According to SevenNet-0 (machine-learned potential), Hf₂TiSiO₈ (#35) (-1% (001) biaxial strain) has an energy relative to the unstrained structure of 2.373 meV per atom and a half-trace of the in-plane stress tensor (compression negative) of -3.497 GPa.

At the PET-OMat-S (machine-learned potential) level, MnO2 (Pnnm) (+1.5% biaxial strain in the (001) plane, other dimensions held) shows an energy relative to the unstrained structure of 5.081 meV per atom and a half-trace of the in-plane stress tensor (compression negative) of 5.296 GPa.

At the CHGNet 0.3.0+D3(BJ) (machine-learned potential) level, 1T-hafnium disulphide (#164) (uniaxially strained by -1% along [0001]) shows an energy relative to the unstrained structure of 0.171 meV per atom and a uniaxial stress σ (positive in tension) of -0.259 GPa.

According to DFT-LDA, FePd₇ (#225) (under biaxial strain of +2.25% in the (110) plane, other dimensions fixed) has an energy relative to the unstrained structure of 20.58 meV per atom and a half-trace of the in-plane stress tensor (compression negative) of 9.884 GPa.

According to PET-MAD-S 1.6 (machine-learned potential), MgCu7S5Se3 (P3m1) (+1% biaxial strain in the (0001) plane) has an energy relative to the unstrained structure of 1.324 meV per atom and a half-trace of the in-plane stress tensor (compression negative) of 1.113 GPa.

At the CHGNet 0.3.0 (machine-learned potential) level, rutile MgF2 (P42/mnm) (-3% biaxial strain in the (001) plane, other dimensions held) shows an energy relative to the unstrained structure of 12.85 meV per atom and a half-trace of the in-plane stress tensor (compression negative) of -6.678 GPa.

According to PET-OMat-S (machine-learned potential), K₄Cd₄As₂BiSb (#107) (under biaxial strain of -3.6% in the (110) plane, other dimensions fixed) has an energy relative to the unstrained structure of 14.61 meV per atom and a half-trace of the in-plane stress tensor (compression negative) of -2.320 GPa.

According to MEAM (force field), VPd7 (I4/mmm) (+3% biaxial strain in the (110) plane, other dimensions held) has an energy relative to the unstrained structure of 33.70 meV per atom and a half-trace of the in-plane stress tensor (compression negative) of 11.26 GPa.

According to MACE-MPA-0 (machine-learned potential), Sr₆AgIn (#139) (uniaxially strained by +1.5% along [110]) has an energy relative to the unstrained structure of 0.776 meV per atom and a uniaxial stress σ (positive in tension) of 0.373 GPa.

According to DFT (PBEsol), TiRh7 (Fm-3m) (+2% biaxial strain in the (110) plane) has an energy relative to the unstrained structure of 19.25 meV per atom and a half-trace of the in-plane stress tensor (compression negative) of 10.86 GPa.

According to MACE-MPA-0 (machine-learned potential), PdNi₇Si₈ (#8) (under biaxial strain of +2% in the (010) plane, other dimensions fixed) has an energy relative to the unstrained structure of 10.57 meV per atom and a half-trace of the in-plane stress tensor (compression negative) of 6.442 GPa.

According to rigid-ion Morse (force field), ordered Zr₀.₇₅Ti₀.₂₅O₂ (#121) (-0.8% (001) biaxial strain) has an energy relative to the unstrained structure of 2.842 meV per atom and a half-trace of the in-plane stress tensor (compression negative) of -5.159 GPa.